low-density a-InGaZnO4 (ρ = 4.75 g/cm³), O atom (bonded to 2 Ga; to 2 Ga and 1 Zn without the defect; 2.41 Å from the defect) at an O vacancy holding one H (charge -1; as H on metal; the missing O was bonded to 1 In, 2 Ga and 1 Zn; nearest metals Ga at 1.9 Å, Ga at 2.2 Å, In at 2.3 Å, Ga at 2.9 Å and Zn at 3.0 Å) | r2SCAN (remark: such values missed their lab check; a learned potential made the glass; metals trap two of the electrons, and in HSE06 such forms are almost never as stable as charge +1) | NQCC C_Q for ¹⁷O: -5.60 MHz | asymmetry parameter η of the electric field gradient tensor: 0.45